Simulation summary

SiO₂(101) (α-cristobalite, 4.9 single silanols/nm²), reaction Zn-O-H* + SiH3(NiPr2) → Zn-O-SiH3* + HNiPr2 (next cycle's ligand exchange; following O-H* + ZnMe2 → O-ZnMe* + CH4 and then O-ZnMe* + H2O → O-Zn(OH)* + CH4; the grafted Zn is bonded to one O and one OH of the surface), slab area 1.63 nm² per cell by transition-state theory on rev-vdW-DF2//r2SCAN+rVV10 (remark: r2SCAN+rVV10 missed its lab check on barriers; a barrierless path may exist; a lower path may exist; the reference surface relaxed to a lower form) -> common logarithm of the rate coefficient in s⁻¹ for reaction from the adsorbed state at T = 100 °C 5.7, common logarithm of the rate coefficient in s⁻¹ for reaction from the adsorbed state at T = 200 °C 7.1, common logarithm of the rate coefficient in s⁻¹ for reaction from the adsorbed state at T = 300 °C 8.0, common logarithm of the rate coefficient in s⁻¹ for reaction from the adsorbed state at T = 400 °C 8.7
amorphous Al₂O₃ on an amorphous InGaZn₄O₇ substrate, Zn atom (bonded to 3 O at 1.86 to 1.93 Å; 2.6 Å from the defect's centre; 1.1 Å into the amorphous InGaZn4O7 from the interface) at an O vacancy (charge +2; 2.2 Å into the amorphous InGaZn4O7 from the interface) in a stack by r2SCAN ΔSCF on HSE06 geometries (remark: atoms' shifts narrowly missed their lab check; one small model of the interface) -> Zn 2p core-level shift relative to the same atom in the defect-free structure 1.31 eV
antipolar orthorhombic (Pbca) HfO₂ doped with 6.25 cat.% Lu, charge-compensated by oxygen vacancies on 1.56% of the O sites, in-plane lattice fixed to the polar phase's (001) plane at -2% biaxial strain, most stable orientation of this phase, one Hf₃₀Lu₂O₆₃ special quasirandom structure by r2SCAN+rVV10 -> effective coordination number around Lu 6.4, mean bond length at Lu sites 2.214 Å, effective coordination number around Hf 6.7, mean bond length at Hf sites 2.131 Å, effective coordination number around O 3.4, mean bond length at O sites 2.132 Å
β-phase ZrF₄(1̄11), ligand transfer F* + Zn(CH3)2 → CH3* + ZnF(CH3), which hands CH3 to a top Zr atom (originally bonded to 6 F), 1.80 nm^2 surface supercell by transition-state theory on r2SCAN+rVV10 (remark: this method missed its lab check on barriers; the products lie above the transition state) -> log10(rate/s⁻¹) per free site, from the gas at 1 Torr and 150 °C -0.7, log10(rate/s⁻¹) per free site, from the gas at 1 Torr and 250 °C -0.3, log10(rate/s⁻¹) per free site, from the gas at 1 Torr and 350 °C -0.1, log10 of the unimolecular rate constant in s⁻¹ at 150 °C, adsorbed state to transition state 4.1, log10 of the unimolecular rate constant in s⁻¹ at 250 °C, adsorbed state to transition state 5.5, log10 of the unimolecular rate constant in s⁻¹ at 350 °C, adsorbed state to transition state 6.5
hexagonal HfB₂ in P6/mmm, AlB₂ structure, sheared on the (0001) plane in the [21̄1̄0] direction, all other stresses zero by RPBE -> Cauchy shear stress τ under 1.4% shear deformation 3.48 GPa, Cauchy shear stress τ under 3.5% shear deformation 8.63 GPa, Cauchy shear stress τ under 7% shear deformation 16.8 GPa, Cauchy shear stress τ under 10.5% shear deformation 24.1 GPa, Cauchy shear stress τ under 14% shear deformation 30.2 GPa, Cauchy shear stress τ under 17.5% shear deformation 34.9 GPa
the reaction SiI3CH2CHCH2* → CH2CHCH2* + SiI3* on Ni/Si-terminated NiSi(010) (axes b < a < c) by r2SCAN+rVV10//rev-vdW-DF2 (remark: not checked against measurements; an adsorbate has partly split) -> reaction energy E_rxn, non-interacting separate adsorbates -0.99 eV
gas-phase ligand substitution of Ti(CH₃)Cl₃ with SiH₃N(CH₃)₂, giving Ti(N(CH₃)₂)Cl₃ and releasing SiH₃CH₃ by ωB97M-V//ωB97X-D3(BJ) (remark: not checked against measurements) -> reaction enthalpy ΔHr (298 K) -72.1 kJ/mol, reaction free energy ΔG at 100 °C and 1 bar -67.1 kJ/mol, reaction free energy ΔG at 200 °C and 1 bar -65.2 kJ/mol, reaction free energy ΔG at 300 °C and 1 bar -63.2 kJ/mol, reaction free energy ΔG at 400 °C and 1 bar -61.1 kJ/mol
P in-diffusion saddle point for the Si termination of PtSi(011), b<a<c, 1.3 P/nm², between the preferred site no deeper than 2.37 Å and the preferred site at 2.37–4.73 Å depth by rev-vdW-DF2 (remark: the saddle leads to a state with a displaced host atom) -> P local-mode frequency, lower of two normal to the migration path, host frozen 401 cm-1, P vibrational frequency (higher of two transverse modes, frozen lattice) 453 cm-1
amorphous GaZnO_x (Ga/Zn = 5/1), 14 O atoms (those within 4 Å of the defect) at an O vacancy holding one H (charge +1; as H on metal; the missing O was bonded to 3 Ga; nearest metals Ga at 1.8 Å, Ga at 2.1 Å, Ga at 2.9 Å, Ga at 3.1 Å and Ga at 3.7 Å) by r2SCAN (remark: not checked against measurements; a learned potential made the glass; includes a lasting rearrangement of the glass; without the cell's charged background, about 0.2 eV higher per unit of positive charge) -> mean initial-state ΔEB(O 1s) relative to the same atoms with no defect 0.01 eV
o-Hf₀.₅Zr₀.₅O₂ (Pca2_1) anion-doped with Se on 6.25% of the anion sublattice, zero stress, single Hf₁₆Zr₁₆O₆₀Se₄ SQS, homogeneous polarization switching via Pbcm, O ions crossing the cation planes by r2SCAN+rVV10 -> average anion displacement relative to the cations 0.541 Å, Z* of an anion averaged over its travel -2.07 e
amorphous Si3N4 with 4.3 NH2 and 4.3 NH per nm², etch step (*N)3Si(NH2) + HF(g) → (*N)3SiF + NH3(g) (HF replacing NH2, with a neighbouring group of the surface as the proton's relay), at the Si that starts bonded to N at 1.72, N at 1.75, N at 1.77 and N at 1.77 Å, whose 1.72 Å bond breaks, 1.16 nm² cell by HSE06-D3(BJ)//r2SCAN+rVV10 with a CCSD(T) cluster correction (remark: r2SCAN+rVV10 missed its lab check on barriers; its edge-sharing tetrahedra may be unusually reactive; one patch of a glass that a learned potential made; one site of one small amorphous model; the surface is metastable, as it has a lower form) -> Ea (from the adsorbed state) 1.36 eV, relative TS energy (separated reactants = 0) 0.54 eV, ΔE‡_rev (adsorbed products → TS) 1.75 eV, ΔE_overall (maximum of later-state minus earlier-state energy, incl. desorption) 1.36 eV
OH- and H-passivated Ge(100)-2×1 (one of each per dimer, OH lining one side of the row and H the other), surface O atom (bonded to H and Ge, and to Al of the adsorbate; level with the adsorbate-free surface's top heavy atom) beside the adsorbed product of the step O-H* + AlMe3 → O-AlMe2* + CH4, θ = 0.78 nm⁻² by r2SCAN on r2SCAN+rVV10 geometries (remark: the product may have lower forms) -> initial-state Bader charge of O (no core hole) -1.37 e, final-state Bader charge of O, including the core-hole charge -0.86 e
amorphous InGaO_x (In/Ga = 1/5), O atom (neighbours Ga at 1.87 Å (which has 4 O), Ga at 1.93 Å (4 O), Ga at 2.01 Å (4 O); 1.69 Å from the defect) at an O vacancy (charge +2; the missing O was bonded to 3 Ga; nearest metals Ga at 1.7 Å, Ga at 2.1 Å, Ga at 2.2 Å, Ga at 2.4 Å and Ga at 3.2 Å) by r2SCAN with half a core hole (remark: such values missed their lab check; a learned potential made the glass) -> chemical shift of the O K absorption edge onset vs. the same atom with the defect absent 0.07 eV, centre-of-gravity shift of the O K-edge absorption spectrum with respect to the same atom in the defect-free cell -0.70 eV
2H-WSe₂, chlorine-nitrogen pair (ClSe–NSe), 2H polytype, at the measured lattice, charge 0, C3v symmetry, atom: the defect's Cl, with 3 W and 1 N as neighbours by r2SCAN -> single-atom spring constant k_max along the stiffest direction with all other atoms clamped 9.89 eV/Å², on-site force constant along the intermediate principal axis (all other atoms fixed) 5.77 eV/Å², smallest eigenvalue of the on-site force-constant matrix with all other atoms held fixed 5.76 eV/Å²
V_Si near the nitrided SiO₂/4H-SiC interface on the polar faces, 1.3 Å into the 4H-SiC from interface 2, the C face, (000-1), of 4H-SiC against nitrided SiO2, at a site bonded to 2 C + 2 N by HSE06 (remark: one site in one model) -> net spin magnetic moment in charge state -1 1 μB, d_min(N-C) across the vacancy, q = -1 1.45 Å, Hirshfeld spin moment of the C atom carrying the most spin, charge state -1 0.47 μB
Eu-doped m-HfO₂ (P21/c), 6.25 cat% Eu, with 1.56% compensating O vacancies, zero stress, one Hf₃₀Eu₂O₆₃ special quasirandom structure (SQS) by HSE06 on r2SCAN+rVV10 geometries (remark: not checked against measurements; 4f levels left out) -> theoretical VBM–CBM gap (counting any defect levels) 5.46 eV
amorphous 1:1:4 indium-gallium-zinc oxide, O atom (bonded to 1 In, 1 Ga and 1 Zn; 2.86 Å from the defect) at an O vacancy holding one H (charge -1; as H on metal; the missing O was bonded to 1 In and 3 Zn; nearest metals Zn at 1.7 Å, Zn at 1.9 Å, Zn at 2.0 Å, In at 2.4 Å and Zn at 3.6 Å) by HSE06 on r2SCAN geometries (remark: such values missed their lab check; a learned potential made the glass; it may ionize in a larger cell; metals trap two of the electrons, and in HSE06 such forms are almost never as stable as charge +1; includes a lasting rearrangement of the glass) -> NQCC C_Q for ¹⁷O 4.87 MHz
MgZnO2 (Pmc21) with Sn on 3.12% of the Zn sites (6.6×10²⁰ cm⁻³), ordered alloy, periodic array of neutral dopants, at the undoped r2SCAN lattice, no spin-orbit coupling by LAK on r2SCAN geometries (remark: not checked against measurements) -> doped-to-undoped conduction band velocity ratio at the filling level for one electron per dopant, corrected for supercell band folding 0.93, unfolded conduction-band spectral weight at the Fermi level expected for one electron per dopant 82 %, relative Sn weight in conduction-band states at the one-electron-per-dopant filling level 3.3 %, fraction of the conduction band on the replaced host atom prior to doping, at the filling level for one electron per dopant 1.0 %
reaction Ta(cyclo[CCHCHCHCH])(Cp)* → Ta(Cp)* + cyclo[CCHCHCHCH]* on N-terminated ε-TaN(10-11) by harmonic transition-state theory on rev-vdW-DF2 (remark: this method missed its lab check on barriers; a much lower path may exist) -> log10 kb (s⁻¹ per site, unit coverages) at 300 °C 1.5
β-Ga₂O₃ in C2/m, nitrogen-vacancy pair (NO–VGa), Ga site with 4 O neighbours at a mean 1.84 Å and O site with 3 Ga neighbours at a mean 1.87 Å, magnetic moment 1 μ_B at q = +1 and 2 μ_B at q = 0, metastable configuration at q = +1 by r2SCAN (remark: it has rearranged away from the named sites; the same atoms are lower as another defect; one charge is never the lowest (negative U); one vibration describes it poorly; the host also self-traps holes; such barriers missed their lab check, and real ones can be far lower) -> classical hole trapping barrier from configuration-coordinate potential energy curves, defect charge 0 before capture 0.00 eV
regular Si-Si bond with added OH near the interface of nitrided SiO2 on Si(001), at a depth of 1.2 Å in the Si from interface 1 by r2SCAN (remark: one site in one model; one charge is only metastable; a lower structure may be missing; the same calculation in HSE06 missed its lab check) -> Fermi energy relative to the Si VBM at which charge states +1 and -1 are equally stable 0.83 eV
CoCl₂/CoSi₂(111) (Si-terminated, Si precoverage 16.1 nm⁻²), cell cross-section 1.12 nm^2 by rev-vdW-DF2 (remark: it may split as it lands) -> closest Co(ads)–Si(surf) contact 2.12 Å, closest Cl(ads)–Si(surf) contact 2.23 Å, Co-Cl bond length of the adsorbed species 2.35 Å
Rh(MeCp)(chd) adsorbed on Rh(111) precovered with 7.6 CO per nm², 1.57 nm² cell, chd: 1,3-cyclohexadiene by r2SCAN+rVV10//rev-vdW-DF2 (remark: the same calculation in rev-vdW-DF2 missed its lab check on clean surfaces; the slab's lower magnetic state isn't used) -> E_ads (negative if bound) -2.62 eV, E_ads − E_ads(clean surface), positive if weaker -0.89 eV
cubic Y2O3 in Ia-3, N on O's site next to Si on Y's site, charge 0, C1 symmetry, local vibrational mode: the highest of 4, mainly a stretch of Si-N by r2SCAN (remark: its lab check passed, but had no case like this) -> Δω_harm (¹⁴N → ¹⁵N at the defect N) -16.3 cm-1, Δω_harm (²⁸Si→³⁰Si at defect Si) -7.9 cm-1
vitreous HfSiO₄, reaction Hf-O + CH3OH → Hf-OCH3 + H-O of one molecule with one Hf-O bond, r(Hf–O) = 2 Å, θ(Hf–O–Si) = 164°, one bond selected for low ETS, attacked Hf CN = 6 (O), leaving O CN = 1 (Si) + 1 (Hf) by PBE0-D3(BJ) on r2SCAN+rVV10 geometries (remark: barely checked against measurements; a learned potential made the glass; other bonds change too; probably about 0.2 eV too low, to judge by coupled cluster on molecules; the search is unsure in glasses with a metal) -> energy of the activated complex relative to the free gas and the bare glass -0.56 eV
the gas-phase oxidative addition RhH(CO)3 + Si2H6 → RhH(SiH3)2(CO)3 by r2SCAN-D4//ωB97X-D3(BJ) (remark: the same calculation in ωB97M-V missed its lab check on transition metals' reaction enthalpies) -> reaction enthalpy ΔHr (298 K) -103.1 kJ/mol
an extra F atom in amorphous Ru50Ta50, mean over cells, no tunneling by RPBE + harmonic transition-state theory on rescaled r2SCAN geometries and vibrations (remark: not checked against measurements; a saddle's energy may be too low, if the glass itself settled; for H in metallic glasses such barriers are mostly above the measured ones; a learned potential made the glass; may be off by several orders of magnitude) -> decimal logarithm of diffusivity D in m²·s⁻¹ at T = 25 °C -34.6, decimal logarithm of diffusivity D in m²·s⁻¹ at T = 100 °C -29.0, decimal logarithm of diffusivity D in m²·s⁻¹ at T = 400 °C -19.1
amorphous InGaZnO4 with 6.9 OH per nm², band of the O-H stretch of weakly hydrogen-bonded OH bonded to two Zn (one mode per cell) at the reacting site before the step O-H* + O-SiH3* → (O)2SiH2* + H2 (earlier: SiH3(NiPr2) binds at O-H and loses NiPr2 as HNiPr2), 1.2 nm² cell by PBEsol (remark: one small patch, and a learned potential made the glass) -> mean internuclear distance r of the bonds taking part in the stretch 0.985 Å
one Zr atom on free-standing monolayer 1T-TiS2 with one S vacancy in the upper face, where it lands from above, in a periodic sheet of 47 atoms by r2SCAN+rVV10 -> work function on the side with the atom 4.86 eV
Ni in Fm-3m, Br migration by the interstitial mechanism, ferromagnetic, under 1 bar of Br2, as if the solution stayed dilute and no compound formed by RPBE + harmonic transition-state theory (remark: not checked against measurements; the small cell strains the interstitial, raising its energy; the small cell strains the saddle, raising its energy) -> log₁₀[Φ/(atoms m⁻¹ s⁻¹)] at 100 °C -73.7, log₁₀[Φ/(atoms m⁻¹ s⁻¹)] at 400 °C -33.1, log₁₀[Φ/(atoms m⁻¹ s⁻¹)] at 800 °C -14.2
H-terminated Si(110) (one H per surface Si atom), etch step H2O2(g) → H2O (near the surface, with no covalent bond to it) + O (on the site's own Si and its neighbour H), with the surface's Si-H parted (the first reaction of H2O2 near the Si-Si back bond of (*Si)(*SiH)2SiH), supercell cross-section 1.25 nm² by HSE06-D3(BJ)//r2SCAN+rVV10 (remark: not checked against measurements) -> initial-state adsorption energy Ead (negative for binding) -0.18 eV, reaction energy from separated reactants to product -4.43 eV
NbB2 in P6/mmm, interstitial O, under 1 bar each of H2O and H2, if no compound forms by r2SCAN+rVV10 on rescaled r2SCAN geometries (remark: not checked against measurements; the real crystal is probably full of vacancies, unlike this ideal one) -> log10 of the equilibrium concentration of dissolved O in atoms per host atom at 100 °C -55.3, log10 of the equilibrium concentration of dissolved O in atoms per host atom at 400 °C -31.6, log10 of the equilibrium concentration of dissolved O in atoms per host atom at 800 °C -20.5